Simulation summary

Cu2CdPbTe4 (space group I-42m, No. 121) was studied in PET-OMat-S (machine-learned potential), where its formation energy equals -0.2 eV per atom.
Within PBEsol+DMFT, W2V2STe7 (space group P3m1, No. 156) (biaxially strained by -1% in the (0001) plane) is found to have a largest lasting moment of a d shell in the paramagnet of 0.784 μB, a largest instantaneous moment of a d shell of 2.019 μB and a mass enhancement of the quasiparticles of 1.714.
NbV2S5Se (space group P3m1, No. 156) was studied in MACE-MPA-0 (machine-learned potential) (remark: doubtful: it includes the strain energy of another functional's geometry), where its formation energy equals -0.8 eV per atom.
Nb5Si3 (space group I4/mcm) (+3% uniaxial strain along [100]) was studied in HISS, where its calculated band gap equals 0.0 eV. In the lab, unstrained Nb5Si3 (I4/mcm) shows a band gap of 0 eV (metallic, no gap).
Zr3CrAl2C2 (space group P3m1, No. 156) was studied in DFT (PBEsol), where its volume equals 15 Å³ per atom.
Within BLYP, Ni7Au2 (space group P-62m) is found to have a calculated band gap of 0.0 eV.
AgCuIn2S4 (space group I-42m) (+1.12% shear strain between [001] and [110]) was studied in hybrid DFT (HSE06), where its onset of strong absorption (10 per μm) equals 2.941 eV, its reflectance at 589 nm equals 19.28 %, its refractive index at 589 nm equals 2.548, its extinction coefficient at 589 nm equals 0.197, its refractive index at 193 nm equals 2.446 and its extinction coefficient at 193 nm equals 1.273.
Mg2Zn5STe6 (space group Cm, No. 8) was studied in PET-MAD-S 1.6 (machine-learned potential), where its lowest optical phonon at the zone centre (negative if imaginary) equals 30.65 cm⁻¹.
Within mTASK, Cd3CaO4 (space group Cmmm, No. 65) (with the lattice vectors of Sr3CaO4) is found to have a calculated band gap of 1.0 eV.
BaTa7O9 (space group P4/mmm, No. 123) was studied in DFT (LDA) (remark: doubtful: it includes the strain energy of another functional's geometry), where its formation energy equals -2.7 eV per atom.
VCo2Pb (space group I4/mmm) (on the lattice of VCo2Ge) was studied in PBEsol+SOC, where its density of states within about 0.2 eV of the Fermi level equals 1.439 states/eV per atom, its largest spin moment on one atom equals 0.717 μB and its largest orbital moment on one atom, in size equals 0.024 μB.
Si3NbO8 (space group Cmmm, No. 65) was studied in hybrid DFT (HSE06), where its calculated band gap equals 0.0 eV.